compound  space group  system  theory  energy of substitution [eV]
orthorhombic PbGaBO<sub>4</sub>  Pnma, #62  Ge replacing Ga, 1 out of 4  DFT (PBEsol)  1.9
rock-salt scandium(III) nitride  -  Se replacing Sc, 1 out of 27  MACE-MPA-0 (machine-learned potential)  9.1